{"compound": "strontium hafnium ruthenium oxide (Sr₂HfRuO₆)", "space_group": "P4/mmm", "method": "DFT (PBE)", "net spin moment [μ_B/atom]": 0.2}